TASK predicts that ordered W₀.₇₅Mo₀.₂₅O₃ in I4mm, #107 (+2.4% [100] uniaxial strain) (remark: doubtful) has an imaginary part of the refractive index at 589 nm of 0.274. DFT (r2SCAN) predicts that HfTa4C3N in Cm (+1% uniaxial strain along [100]) (remark: doubtful: two programs disagree under PBEsol) has an imaginary part of the refractive index at 589 nm of 3.726 and an imaginary part of the refractive index at 193 nm of 1.833. DFT (PBEsol) predicts that Al₄GaN₄As in I4̄m2, #119 (+3% [001] uniaxial strain) has an imaginary part of the refractive index at 589 nm of 0.219, a n at 193 nm of 1.993 and an imaginary part of the refractive index at 193 nm of 2.054. hybrid DFT (HSE06) predicts that Ag₄C₄N₄Te₃S in Pm, #6 (remark: doubtful) has an imaginary part of the refractive index at 589 nm of 0.000. DFT (r2SCAN) gives W3Pb in Pm-3n (+1.5% biaxial strain in the (111) plane) (remark: doubtful: two programs disagree under PBEsol) an imaginary part of the refractive index at 589 nm of 3.088. BEEF-vdW gives ordered Cd₀.₈Zn₀.₂S in I4̄m2, #119 (remark: doubtful) an imaginary part of the refractive index at 589 nm of 0.262. DFT (PBEsol) predicts that MoNbGe₂ in P6̄m2, #187 (at a pressure of 5 GPa) (remark: doubtful) has an imaginary part of the refractive index at 589 nm of 1.989. hybrid DFT (HSE06) predicts that Ag₂Bi₂ZrO₄Se₂ in I4/mmm, #139 (ε_biax = +0.75% in the (001) plane) (remark: doubtful) has an imaginary part of the refractive index at 589 nm of 0.192. DFT (r2SCAN) gives manganese tetraboride in Pnnm, #58 (remark: doubtful: two programs disagree under PBEsol) an imaginary part of the refractive index at 589 nm of 1.437. HSE06+D3(BJ) predicts that Sb₄Se₂S₃ in C2/c, #15 (remark: doubtful) has an imaginary part of the refractive index at 589 nm of 0.608. DFT-LDA predicts that Sn₂BiAsSe₂S₃ in Cm, #8 (remark: doubtful) has an imaginary part of the refractive index at 589 nm of 3.565. DFT (PBEsol) gives Hf3Mn2Ag in P4/mmm (at 15 GPa) (remark: doubtful: two programs disagree under PBEsol) an imaginary part of the refractive index at 589 nm of 3.262, a n at 193 nm of 1.674 and an imaginary part of the refractive index at 193 nm of 2.509. MS-B86bl predicts that PbBi₂S₄ in Cmcm, #63 (remark: doubtful) has an imaginary part of the refractive index at 589 nm of 1.257. DFT (r2SCAN) gives Au₂Cu in Fmmm, #69 (chemically ordered, I4mm) an imaginary part of the refractive index at 589 nm of 3.026 and an imaginary part of the refractive index at 193 nm of 1.512. r²SCAN0 predicts that MgHg₃Se₂Te₂ in Cmm2, #35 (keeping the MgCd₃Se₂Te₂ lattice) (remark: doubtful) has an imaginary part of the refractive index at 589 nm of 0.462. DFT (PBEsol) gives Na₂CdGeS₄ in Pmn2₁, #31 (remark: doubtful) an imaginary part of the refractive index at 589 nm of 0.041.